Sr12Si3GeO4 (Pm), +3% uniaxial strain along [001] | DFT (PBEsol) | theoretical E<sub>g</sub>^dir: 0.360 eV
Sc2Y2GaN5 (R-3m), on the lattice of Sc2In2GaN5 | PBEsol0 | theoretical E<sub>g</sub>^dir: 2.602 eV | G<sub>H</sub>: 151.1 GPa | Young's modulus (Voigt–Reuss–Hill average): 382.7 GPa | C<sub>11</sub>: 466.2 GPa | C<sub>12</sub>: 185.5 GPa | C<sub>13</sub>: 166.5 GPa
Pb3Mg2Se5 (R-3m) | mBEEF | theoretical E<sub>g</sub>^dir: 1.109 eV
4H-silicon carbide, [1-100]–[11-20] shear strain: +4.5% | evGW@r2SCAN | theoretical E<sub>g</sub>^dir: 4.500 eV; vs measured: unstrained SiC (3C, F-43m): smallest direct gap = 6.0 eV (298 K)
Ga<sub>2</sub>In<sub>4</sub>Se<sub>5</sub>S (P3m1), at a pressure of 8 GPa | HSE06+D3 | theoretical E<sub>g</sub>^dir: 1.576 eV | direction-averaged hole mass m<sub>h</sub> (harmonic mean): 0.306 m₀
Ba4SiGe3N8 (P-4) | HSE06 hybrid DFT | theoretical E<sub>g</sub>^dir: 3.936 eV
wurtzite AlP (P63mc) | HSE06 hybrid DFT | theoretical E<sub>g</sub>^dir: 3.249 eV; vs measured: AlP (zincblende, F-43m): smallest direct gap = 3.62 eV (300 K, excitonic gap, photoluminescence)
SnGeS<sub>3</sub>, two-dimensional crystal, isotropic in-plane strain of +3% | r2SCAN meta-GGA | theoretical E<sub>g</sub>^dir: 2.265 eV
Y3TaO7 (Cmcm), +4.5% shear strain between [001] and [100] | HSE06 hybrid DFT | theoretical E<sub>g</sub>^dir: 5.199 eV | strain energy per atom: 8.710 meV atom⁻¹ | shear stress τ: 4.730 GPa
Cd<sub>2</sub>Ba<sub>2</sub>AsSbF<sub>2</sub> (P4mm), at the lattice parameters of Ba<sub>2</sub>Zn<sub>2</sub>AsSbF<sub>2</sub> | HSE06 hybrid DFT | theoretical E<sub>g</sub>^dir: 1.368 eV
Be<sub>4</sub>CdS<sub>3</sub>Te<sub>2</sub> (Imm2), [001]–[100] shear strain: +2.25% | r2SCAN meta-GGA | theoretical E<sub>g</sub>^dir: 1.744 eV
BiRhSe (P2<sub>1</sub>3), +3% equibiaxial strain in (111) | WC (remark: doubtful: the gap is so narrow that the bands may be crossed or inverted) | theoretical E<sub>g</sub>^dir: 0.641 eV
AlIn<sub>6</sub>As<sub>6</sub>P (R3m), -2% equibiaxial strain in (0001) | HSE06 hybrid DFT | theoretical E<sub>g</sub>^dir: 0.793 eV | strain energy per atom: 9.661 meV atom⁻¹ | average in-plane stress (tensile positive): -2.869 GPa
C<sub>14</sub>H<sub>8</sub>O<sub>2</sub> (P2<sub>1</sub>/c), at a pressure of 1.5 GPa | rev-vdW-DF2 | theoretical E<sub>g</sub>^dir: 1.981 eV
hexagonal perovskite barium nickelate, +2% equibiaxial strain in (11-20) | TPSSh | theoretical E<sub>g</sub>^dir: 2.619 eV
C<sub>6</sub>H<sub>10</sub>O<sub>6</sub> (C2), at a pressure of 6 GPa | rVV10 | theoretical E<sub>g</sub>^dir: 3.754 eV